Simulation summary

Compound & Symmetry & Theory & Remark & Result \\
\hline
RbCdSbCl6 & P312 & GGA-PBEsol & doubtful & directional harmonic mean hole mass ⟨1/m_h*⟩⁻¹ 5.573 m_0 \\
SrPtH4 & Immm & OFR2 & - & directional harmonic mean hole mass ⟨1/m_h*⟩⁻¹ 0.474 m_0 \\
SrZn2O3 & Immm & r2SCAN meta-GGA & - & directional harmonic mean hole mass ⟨1/m_h*⟩⁻¹ 1.039 m_0 \\
La4Y2O9 & P-3m1 & GGA-PBEsol & - & directional harmonic mean hole mass ⟨1/m_h*⟩⁻¹ 2.049 m_0; G_H 40.23 GPa; isotropic Young's modulus in the Voigt–Reuss–Hill (VRH) scheme 109.5 GPa; C11 217.8 GPa; C12 142.0 GPa \\